monoclinic Rb2Sm2ZrSe6 (C2/m, No. 12) by r2SCAN+rVV10 (remark: 4f levels left out) -> theoretical minimum direct band gap 2.11 eV
ScInSe3 (Cmc21) by GW (G₀W₀@r2SCAN) -> theoretical minimum direct band gap 2.07 eV, QP renormalization factor Z_VBM 0.76, quasiparticle weight at the conduction band minimum 0.77, theoretical band gap with SOC 1.64 eV, theoretical SOC-corrected minimum direct gap 2.01 eV
CrVO4-type VPO4 (Cmcm) by GW (G₀W₀@r2SCAN) -> theoretical minimum direct band gap 2.76 eV, theoretical band gap with SOC 2.76 eV, QP renormalization factor Z_VBM 0.69, quasiparticle weight at the conduction band minimum 0.70
triclinic SnN7H16Se3 (P-1, No. 2) by r2SCAN+rVV10 -> theoretical minimum direct band gap 2.17 eV, theoretical band gap with SOC 2.04 eV
rhombohedral ScIn2VO6 (R3, No. 146) by r2SCAN+U -> theoretical minimum direct band gap 1.52 eV
monoclinic Pb(NH3)2Br2 (C2/m, No. 12) by HSE -> theoretical minimum direct band gap 4.24 eV, theoretical band gap with SOC 3.55 eV, theoretical SOC-corrected minimum direct gap 3.79 eV
monoclinic KMnGa2(PO4)3·2H2O (C2/c, No. 15) by HSE -> theoretical minimum direct band gap 4.82 eV
orthorhombic GdCdTiSbO7 (Imma, No. 74) by HSE -> theoretical minimum direct band gap 4.65 eV, theoretical band gap with SOC 4.47 eV